| formula | space group | method | remark | formation energy [eV/atom] | measured |
|---|---|---|---|---|---|
| Sr2ScNbO6 | C2/m | PBEsol | - | -3.2 | - |
| Zn₂CaSrSi₂ | P3̄m1 | MACE-MPA-0 (machine-learned potential) | - | -0.4 | - |
| SnSi₆C₂Ge₅ | R3m | MACE-MPA-0 (machine-learned potential) | - | 0.3 | - |
| HgAg₂SiS₄ | Pmn2₁ | LDA | doubtful: it includes the strain energy of another functional's geometry | -0.4 | - |
| Ti₂BaSrN₄ | P4mm | r2SCAN | - | -1.6 | - |
| RbScC2S6 | R-3 | MACE-MPA-0 (machine-learned potential) | doubtful: it relaxed to a cell whose proportions differ from the given one's by over 8% | -0.4 | - |
| Cd₄ZnSeTe₄ | Imm2 | PET-OMat-S (machine-learned potential) | - | -0.5 | - |
| HgSn₂MgS₄ | P2/m | PBEsol | - | -0.6 | - |
| In₂Te | Cmcm | HSE06 | - | -0.2 | In2Te (orthorhombic, Pnnm): formation enthalpy = -79.9 kJ/mol (298 K) |
| KGeO₆I | P312 | HSE06 | - | -1.0 | - |
| Bi₂Ca₂Ba | P3̄m1 | PET-MAD-S 1.6+D3(BJ) (machine-learned potential) | - | -1.2 | - |
| Cd₇Se₃Te₄ | R3m | PBEsol | - | -0.4 | - |
| ordered Hg₀.₅Zn₀.₅S | Pna2₁ | r2SCAN | - | -0.6 | - |
| Hf₅Sc | P6̄2m | WC | doubtful: it includes the strain energy of another functional's geometry | 0.0 | - |
| Al₂WTi₃ | P4/mmm | BLYP | - | -0.3 | - |
| Y2SiTe | I41/amd | LAK | doubtful: it includes the strain energy of another functional's geometry | -1.1 | - |